Cu2ZnSnSe3S [Cm], on the lattice of Cu2CdSnSe3S / HSE06 / computed smallest direct gap 0.690 eV [observed: Cu2ZnSn(S0.25Se0.75)4 (alloy, kesterite, I-4): optical gap = 1.1 eV (film, solar cell absorber, S/(S+Se) ratio by EDS, external quantum efficiency)]
Sn2Mg2GeO8 [C2] / HSE06 (remark: doubtful: it includes the strain energy of another functional's geometry) / energy of mixing from Mg2Ge3O8 and Mg2Sn3O8 in the C2/m structure 18.47 meV/atom